{"compound": "tetragonal Rb2AuBr7", "space_group": "I4/mmm", "method": "r2SCAN+rVV10", "ΔE(VB1–VB2) [eV]": 0.00}
{"compound": "monoclinic HgBeTe2", "space_group": "Cm", "method": "r2SCAN+rVV10", "ΔE(VB1–VB2) [eV]": 0.24}
{"compound": "Hf3Ni4Bi2Sb2", "space_group": "I-42m", "method": "DFT (r2SCAN)", "ΔE(VB1–VB2) [eV]": 0.00}
{"compound": "tetragonal Na2UF8", "space_group": "I4/mmm", "method": "DFT (r2SCAN)", "ΔE(VB1–VB2) [eV]": 0.08}
{"compound": "tetragonal Tl2AgAsCl6", "space_group": "I4/m", "method": "r2SCAN+rVV10", "ΔE(VB1–VB2) [eV]": 0.85}
{"compound": "monoclinic CsCl4F", "space_group": "C2/m", "method": "r2SCAN+rVV10", "ΔE(VB1–VB2) [eV]": 0.02}
{"compound": "tetragonal PtSO4", "space_group": "P4_2/m", "method": "DFT (r2SCAN)", "ΔE(VB1–VB2) [eV]": 0.00}
{"compound": "triclinic Mg3Mo2O8(SeO3)", "space_group": "P-1", "method": "DFT (r2SCAN)", "ΔE(VB1–VB2) [eV]": 0.01}